DFT results

monoclinic Ca2Au2MgZn3Ga2 (C2, #5) was studied in r2SCAN+SOC (remark: doubtful: the cell and its end members may not have kept one structure), where its ΔH_mix relative to CaAuZn2Ga (I4mm) and CaAuMg2Ga (I4mm) equals -2.156 meV atom⁻¹.